| compound | symmetry | system | method | electron effective mass [m_e] |
|---|---|---|---|---|
| CdHgCl2Br2 | P21/m, no. 11 | uniaxially strained by -1.6% along [010] | vdW-DF2 | 0.34 |
| platinum(IV) sulfide (PtS2) | - | free-standing 2D crystal, biaxial strain ε_∥ = +4% | PBE+SOC | 0.42 |
| In2GaAlO6 | P-6m2, no. 187 | - | mBJ | 0.35 |
| chromium monoxide (CrO) | P42/mmc, no. 131 | - | r²SCAN | 0.94 |